Within r2SCAN, VTcO6 (vanadium technetium oxide) [P1] is found to have an ε_∞ of 7.21, a min. optical phonon freq. of 152 cm^-1, a highest zone-centre vibrational frequency including the LO shift of 1060 cm^-1, a greatest of the three principal refractive indices of 3.08 and a largest principal component of the Born dynamical charge on vanadium of 9.19 e.
Within r2SCAN, Cs3Ta3O6(BO3)2 [P31m] is found to have an ε_∞ of 4.10, a lowest optical phonon frequency at Γ of 81 cm^-1, a highest zone-centre vibrational frequency including the LO shift of 1305 cm^-1 and an average frequency of the IR-active modes of 207 cm^-1.
Within r2SCAN, CsCu2Br3 (cesium copper bromide) [Cmcm] is found to have an ε_∞ of 3.51, a min. optical phonon freq. of -44 cm^-1 and a highest zone-centre vibrational frequency including the LO shift of 186 cm^-1.
Within r2SCAN, ZrSn2S6 (zirconium tin sulfide) [C2/m] is found to have an ε_∞ of 7.36.
Within r2SCAN, CsTlCO3 [P3m1] is found to have an ε_∞ of 3.14, a lowest optical phonon frequency at Γ of 39 cm^-1 and a highest zone-centre vibrational frequency including the LO shift of 1451 cm^-1.
Na2AlBS4 [C2] was studied in r2SCAN, where its ε_∞ equals 4.28.
Within r2SCAN, Sc2ZrO5 (scandium zirconium oxide) [P-1] is found to have an ε_∞ of 4.53, a lowest optical phonon frequency at Γ of 119 cm^-1, a highest zone-centre vibrational frequency including the LO shift of 752 cm^-1 and an average frequency of the IR-active modes of 244 cm^-1.
Within r2SCAN, Cs2LiScF6 (cesium lithium scandium fluoride) [Fm-3m] is found to have an ε_∞ of 2.37, a lowest optical phonon frequency at Γ of -18 cm^-1 and a highest zone-centre vibrational frequency including the LO shift of 497 cm^-1.
Within r2SCAN, Hf(CN2)2 [Pnnm] is found to have an ε_∞ of 4.44.
Rb2KInF6 [I4/m] was studied in r2SCAN, where its ε_∞ equals 2.03, its lowest optical phonon frequency at Γ equals -14 cm^-1 and its highest zone-centre vibrational frequency including the LO shift equals 499 cm^-1.
Within r2SCAN, K2AuBi intermetallic [Cmcm] is found to have an ε_∞ of 8.10.
MgCO3 [R32] was studied in r2SCAN, where its ε_∞ equals 2.63, its lowest optical phonon frequency at Γ equals 212 cm^-1, its highest zone-centre vibrational frequency including the LO shift equals 1597 cm^-1 and its average frequency of the IR-active modes equals 287 cm^-1.
Within r2SCAN, Li2PbGeS4 [P4122] is found to have an ε_∞ of 11.90, a min. optical phonon freq. of 40 cm^-1, a highest zone-centre vibrational frequency including the LO shift of 339 cm^-1, a greatest of the three principal refractive indices of 3.65 and an average transverse effective charge of germanium of 5.68 e.
Within r2SCAN, CsNbWO6 [Cc] is found to have an ε_∞ of 4.65, a lowest optical phonon frequency at Γ of 39 cm^-1, a highest zone-centre vibrational frequency including the LO shift of 963 cm^-1 and an average frequency of the IR-active modes of 91 cm^-1.
HgMo3Te2Se4 [P-6m2] was studied in r2SCAN, where its ε_∞ equals 12.70.
anatase (TiO2) was studied in r2SCAN, where its ε_∞ equals 6.01, its lowest optical phonon frequency at Γ equals 137 cm^-1 and its highest zone-centre vibrational frequency including the LO shift equals 860 cm^-1. Experimentally, it has an electronic permittivity of 6.25 (anatase, at 600 nm).
Within r2SCAN, Ca2Pb7F18 (calcium lead fluoride) [P42/mnm] is found to have an ε_∞ of 2.98, a min. optical phonon freq. of 41 cm^-1 and a highest phonon frequency of 364 cm^-1.
LiBF4 [P63] was studied in r2SCAN, where its ε_∞ equals 1.55.
Within r2SCAN, PbDy2Si2S8 [C2/c] is found to have an ε_∞ of 6.05, a lowest optical phonon frequency at Γ of 29 cm^-1 and a highest zone-centre vibrational frequency including the LO shift of 566 cm^-1.
KBaCoH6 (potassium barium cobalt hydride) [F-43m] was studied in r2SCAN, where its ε_∞ equals 3.36, its lowest optical phonon frequency at Γ equals 123 cm^-1 and its highest zone-centre vibrational frequency including the LO shift equals 1777 cm^-1.
TlCaCl3 (thallium calcium chloride) [Pnma] was studied in r2SCAN, where its ε_∞ equals 3.27.
NaAsF6 [Cm] was studied in r2SCAN, where its ε_∞ equals 1.73, its lowest optical phonon frequency at Γ equals -29 cm^-1 and its highest zone-centre vibrational frequency including the LO shift equals 747 cm^-1.
Na2Si2O5 [Ccc2] was studied in r2SCAN, where its ε_∞ equals 2.24.
Within r2SCAN, β-Na2S2 is found to have an ε_∞ of 3.73, a lowest optical phonon frequency at Γ of 67 cm^-1 and a highest zone-centre vibrational frequency including the LO shift of 450 cm^-1.